DFT results

crystal; case; theory; average anion displacement during polarization switching, measured against the cations [angstrom]; average effective charge carried by an anion during switching [e]
zirconium-doped wurtzite Al₀.₇₅Sc₀.₂₅N (6.25% of the cation sites) with 2.08% compensating cation vacancies; zero external stress, single Al₃₂Sc₁₂Zr₃N₄₈ SQS cell, concerted ferroelectric switching via layered hexagonal geometry; r2SCAN+rVV10; 0.960; -3.02
Ga,F-codoped polar orthorhombic ZrO₂ (Pca2₁) with Ga on 6.25% of cation sites and F on 3.12% of anion sites; no applied stress, one quasirandom Zr₃₀Ga₂O₆₂F₂ supercell, single-domain homogeneous reversal by way of the T phase (P4_2/nmc); r2SCAN+rVV10; 0.501; -1.89
polar o-Hf₀.₅Zr₀.₅O₂ with 6.25% of the cations replaced by Ga and 1.56% of the O sites left vacant as compensation; (001) epitaxial film, biaxial strain of -3%, alloy modelled by one Hf₁₅Zr₁₅Ga₂O₆₃ SQS, spatially uniform switching via a tetragonal structure; r2SCAN+rVV10; 0.542; -2.07
polar orthorhombic (Pca21) ZrO₂ with 12.5% Ge on the cation sites, the dopants filling adjacent cation planes in turn, normal to the a axis; uniform switching with interconversion of polar and spacer layers, Zr₂₈Ge₄O₆₄ supercell, no external stress; r2SCAN+rVV10; 0.408; -1.91